Calculated properties

Crystal	System	Functional	Remark	Result
hydroxylated anatase-phase TiO2 (001), terminal OH site density 4.7 per nm²	reaction O-Ti(OtBu)3* + H2O → O-Ti(OH)(OtBu)2* + tBuOH (co-reactant's ligand exchange; following O-H* + Ti(OtBu)4 → O-Ti(OtBu)3* + tBuOH; the grafted Ti is bonded to one O and one OH of the surface), A = 1.28 nm² per surface cell	transition-state theory on rev-vdW-DF2//r²SCAN+rVV10	r2SCAN+rVV10 missed its lab check on barriers; the products lie above the transition state	log10 r (r in s⁻¹ per free site), from the gas phase at 1 Torr and 100 °C 3.7; log10 r (r in s⁻¹ per free site), from the gas phase at 1 Torr and 200 °C 3.3; log10 r (r in s⁻¹ per free site), from the gas phase at 1 Torr and 300 °C 3.0; log10 r (r in s⁻¹ per free site), from the gas phase at 1 Torr and 400 °C 2.8; log10 k_ads→TS (k in s⁻¹) at 100 °C 7.4; log10 k_ads→TS (k in s⁻¹) at 200 °C 8.5
NH2/NH-terminated β-Si3N4(0001) (6.0 and 6.0 nm⁻², respectively)	reaction N-H* + ZnMe2 → N-ZnMe* + CH4 (first ligand exchange), in-plane supercell area of 1.50 nm²	transition-state theory on HSE06-D3(BJ)//r²SCAN+rVV10	r2SCAN+rVV10 missed its lab check on barriers	log10 of the barrier-crossing rate in s⁻¹ per vacant site from the gas phase at 100 °C and 1 Torr -8.0; log10 of the barrier-crossing rate in s⁻¹ per vacant site from the gas phase at 200 °C and 1 Torr -6.1; log10 of the barrier-crossing rate in s⁻¹ per vacant site from the gas phase at 300 °C and 1 Torr -4.8; log10 of the barrier-crossing rate in s⁻¹ per vacant site from the gas phase at 400 °C and 1 Torr -3.9; log10 surface reaction rate constant (s⁻¹, from the adsorbed state, 100 °C) -4.7; log10 surface reaction rate constant (s⁻¹, from the adsorbed state, 200 °C) -1.1
otherwise clean InN(11-20)	reaction H2O(g) + CH3* → OH* + CH4(g) (exchange with a surface group; the molecule's H atom bonds to the surface group's C atom, and the rest of the molecule stays on the surface) at a surface In atom, a neighbouring N bears H, 1.40 nm² cell	transition-state theory on HSE06-D3(BJ)//r²SCAN+rVV10	not checked against measurements	log10 r (r in s⁻¹ per free site), from the gas phase at 1 Torr and 400 °C 1.7; log10 r (r in s⁻¹ per free site), from the gas phase at 1 Torr and 550 °C 1.6; log10 r (r in s⁻¹ per free site), from the gas phase at 1 Torr and 700 °C 1.6; log10 k_ads→TS (k in s⁻¹) at 400 °C 3.2; log10 k_ads→TS (k in s⁻¹) at 550 °C 4.9; log10 k_ads→TS (k in s⁻¹) at 700 °C 6.0
Ge(111), with one F on each top Ge atom	etch step (*Ge)3GeF + MeOH(g) → (*Ge)3Ge(OCH3) + HF(g) (MeOH replacing F), 1.25 nm² cell	transition-state theory on ωB97M-V//r²SCAN+rVV10 with a CCSD(T) cluster correction	r2SCAN+rVV10 missed its lab check on barriers	log10 r (r in s⁻¹ per free site) from the gas phase at 1 Torr, 25 °C 1.7; log10 r (r in s⁻¹ per free site) from the gas phase at 1 Torr, 250 °C 1.3; log10 r (r in s⁻¹ per free site) from the gas phase at 1 Torr, 600 °C 1.2; log10 k_ads→TS (s⁻¹) at 25 °C, adsorbed state as reactant 3.4; log10 k_ads→TS (s⁻¹) at 250 °C, adsorbed state as reactant 7.3; log10 k_ads→TS (s⁻¹) at 600 °C, adsorbed state as reactant 9.4
Si0.5Ge0.5(100)-(2×1) with one Cl per dimer atom	etch step H(g) → H (on the site's own Si), with the surface's Si-Ge parted (the first reaction of H• near the Si-Ge back bond of (*Ge)(*GeCl)(*Si)SiCl), surface area of 1.22 nm² per cell	transition-state theory on RPBE//r²SCAN+rVV10	r2SCAN+rVV10 missed its lab check on barriers; another bond may react more easily; one random arrangement of the alloy; semilocal DFT tends to lower or remove radicals' barriers; the saddle may be that of another motion	log10 r (r in s⁻¹ per free site) from the gas phase at 1 Torr, 25 °C 2.6; log10 r (r in s⁻¹ per free site) from the gas phase at 1 Torr, 250 °C 3.8; log10 r (r in s⁻¹ per free site) from the gas phase at 1 Torr, 600 °C 4.5
low-cristobalite SiO2(101) with 4.9 NH2 per square nanometre	etch step (*O)2SiF2 + HF(g) → (*O)SiF3 + *OH (HF breaking the Si-O back bond; once the site has reacted with 1 HF), simulation cell of 1.63 nm²	transition-state theory on HSE06-D3(BJ)//r²SCAN+rVV10	r2SCAN+rVV10 missed its lab check on barriers; the surface is metastable, as it has a lower form	log₁₀ of the barrier-crossing rate (s⁻¹ per free site) from the gas phase at 25 °C and 1 Torr -12.5; log₁₀ of the barrier-crossing rate (s⁻¹ per free site) from the gas phase at 250 °C and 1 Torr -6.4; log₁₀ of the barrier-crossing rate (s⁻¹ per free site) from the gas phase at 600 °C and 1 Torr -3.1; log10 of the elementary-step rate constant in s⁻¹ from the adsorbed state at T = 25 °C -11.1; log10 of the elementary-step rate constant in s⁻¹ from the adsorbed state at T = 250 °C -1.1; log10 of the elementary-step rate constant in s⁻¹ from the adsorbed state at T = 600 °C 4.2
clean GaP(110) slab	reaction NH3(g) → NH2* + H* (dissociative adsorption; NH2 goes to the Ga atom and H to the P atom) at two bonded surface atoms (bare Ga and bare P), in-plane supercell area of 1.25 nm²	transition-state theory on RPBE//r²SCAN+rVV10	r2SCAN+rVV10 missed its lab check on barriers	log10 of the barrier-crossing rate in s⁻¹ per vacant site from the gas phase at 400 °C and 1 Torr -5.3; log10 of the barrier-crossing rate in s⁻¹ per vacant site from the gas phase at 550 °C and 1 Torr -3.8; log10 of the barrier-crossing rate in s⁻¹ per vacant site from the gas phase at 700 °C and 1 Torr -2.8; log10 surface reaction rate constant (s⁻¹, from the adsorbed state, 400 °C) -0.2; log10 surface reaction rate constant (s⁻¹, from the adsorbed state, 550 °C) 2.3; log10 surface reaction rate constant (s⁻¹, from the adsorbed state, 700 °C) 3.9
hexagonal La2O3(0001) surface, bare	etch step CH3F(g) → CH3 (on 1 O) + F (on 3 La), with the surface's La-O formed (CH3F breaking its C-F bond), simulation cell of 1.20 nm²	transition-state theory on rev-vdW-DF2//r²SCAN+rVV10	not checked against measurements	log₁₀ of the barrier-crossing rate (s⁻¹ per free site) from the gas phase at 25 °C and 1 Torr -23.0; log₁₀ of the barrier-crossing rate (s⁻¹ per free site) from the gas phase at 250 °C and 1 Torr -12.1; log₁₀ of the barrier-crossing rate (s⁻¹ per free site) from the gas phase at 600 °C and 1 Torr -6.0; log10 of the elementary-step rate constant in s⁻¹ from the adsorbed state at T = 25 °C -18.6; log10 of the elementary-step rate constant in s⁻¹ from the adsorbed state at T = 250 °C -5.6; log10 of the elementary-step rate constant in s⁻¹ from the adsorbed state at T = 600 °C 1.4
H-covered Si(110) with one adatom bound to each topmost Si	etch step (*Si)(*SiH)2Si(CH3) + H2O(g) → (*Si)(*SiH)Si(CH3)(OH) + *SiH2 (H2O breaking the Si-Si chain bond), simulation cell of 1.25 nm²	transition-state theory on rev-vdW-DF2//r²SCAN+rVV10	r2SCAN+rVV10 missed its lab check on barriers	log₁₀ of the barrier-crossing rate (s⁻¹ per free site) from the gas phase at 25 °C and 1 Torr -34.3; log₁₀ of the barrier-crossing rate (s⁻¹ per free site) from the gas phase at 250 °C and 1 Torr -18.8; log₁₀ of the barrier-crossing rate (s⁻¹ per free site) from the gas phase at 600 °C and 1 Torr -10.4; log10 of the elementary-step rate constant in s⁻¹ from the adsorbed state at T = 25 °C -28.4; log10 of the elementary-step rate constant in s⁻¹ from the adsorbed state at T = 250 °C -12.1
clean InAs(111)B-2×2	reaction Si2H6(g) → SiH3* + SiH3* (dissociative adsorption) at two atoms of one trimer (bare As and bare As), 1.92 nm² cell	transition-state theory on HSE06-D3(BJ)//r²SCAN+rVV10	r2SCAN+rVV10 missed its lab check on barriers	log10 r (r in s⁻¹ per free site), from the gas phase at 1 Torr and 400 °C -8.0; log10 r (r in s⁻¹ per free site), from the gas phase at 1 Torr and 550 °C -6.1; log10 r (r in s⁻¹ per free site), from the gas phase at 1 Torr and 700 °C -4.7; log10 k_ads→TS (k in s⁻¹) at 400 °C -2.4; log10 k_ads→TS (k in s⁻¹) at 550 °C 0.3; log10 k_ads→TS (k in s⁻¹) at 700 °C 2.2
bare InP(110)	etch step CH3Cl(g) → CH3 (on 1 P) + Cl (on 1 In) (CH3Cl breaking its C-Cl bond), 1.47 nm² cell	transition-state theory on RPBE//r²SCAN+rVV10	not checked against measurements	log10 r (r in s⁻¹ per free site) from the gas phase at 1 Torr, 25 °C -10.7; log10 r (r in s⁻¹ per free site) from the gas phase at 1 Torr, 250 °C -5.3; log10 r (r in s⁻¹ per free site) from the gas phase at 1 Torr, 600 °C -2.2
diamond (111) (H-terminated apart from the reacting site)	reaction B(CH3)3(g) → B(CH3)2* + CH3* (dissociative adsorption) at two neighbouring top atoms (bare C and bare C), A = 0.88 nm² per surface cell	transition-state theory on ωB97M-V//r²SCAN+rVV10	r2SCAN+rVV10 missed its lab check on barriers; a spin crossing wasn't calculated; a structure isn't fully relaxed; its electronic state is in doubt	log10 r (r in s⁻¹ per free site), from the gas phase at 1 Torr and 700 °C 0.5; log10 r (r in s⁻¹ per free site), from the gas phase at 1 Torr and 900 °C 0.3; log10 r (r in s⁻¹ per free site), from the gas phase at 1 Torr and 1100 °C 0.2